First-principles data

According to PET-MAD-S 1.6 (machine-learned potential), MgRuAs (space group P-62m) has a bulk modulus of 127 GPa.
At the PBEsol level, Ti2MoGe2 (space group P4/mbm) shows a bulk modulus of 172 GPa.
At the SevenNet-0 (machine-learned potential) level, CaGa2Al (space group Pnma) shows a bulk modulus of 51 GPa.
At the LDA level, TlCdF2Cl (space group P4mm) shows a bulk modulus of 48 GPa.
At the PBEsol level, Hf3Ru2Ir (space group P4/mmm) shows a bulk modulus of 215 GPa.
According to MACE-MPA-0 (machine-learned potential), Ag4CuAl3 (space group P2/m) has a bulk modulus of 89 GPa.
At the r2SCAN level, ScIn2CrO6 (space group R3) shows a bulk modulus of 189 GPa.
At the PET-OMAD-S (machine-learned potential) level, Cu4C4N4SeS3 (space group Cm) shows a bulk modulus of 51 GPa.
At the MACE-MPA-0 (machine-learned potential) level, Y6CoNiTe2 (space group Pm) shows a bulk modulus of 53 GPa.
At the PET-OMat-S (machine-learned potential) level, Sc3HfCu2 (space group P4/mmm) shows a bulk modulus of 82 GPa.
According to HSE06, KRbAsOF5 (space group Imm2) has a bulk modulus of 19 GPa.
According to MACE-MPA-0 (machine-learned potential), RbKNaReO4 (space group I-4) has a bulk modulus of 35 GPa.